According to r2SCAN meta-GGA, MgCdSSe (space group P3m1) has a lattice constant a of 4.188 Å, a lattice constant c of 20.39 Å, a density of 3.985 g/cm³, a mean distance to the nearest neighbour of 2.549 Å, a shortest distance from Mg to its first shell of neighbours of 2.509 Å and a longest distance from Mg to its first shell of neighbours of 2.582 Å.

According to MACE-MPA-0 (machine-learned potential), Na2Pd3O4 (space group Immm) (uniaxial strain ∥ [001]: +1%) has a volume of 12.7 Å³ per atom.